Computed values

compound; space group; case; functional; lattice constant a [Å]; lattice constant b [Å]; lattice constant c [Å]; density [g/cm³]; mean distance to the nearest neighbour [Å]; shortest distance from W to its first shell of neighbours [Å]
ordered W0.25Mo0.75O3; Pm; -0.75% biaxial strain in the (001) plane; rev-vdW-DF2; 3.840; 3.694; 14.35; 5.416; 1.777; 1.710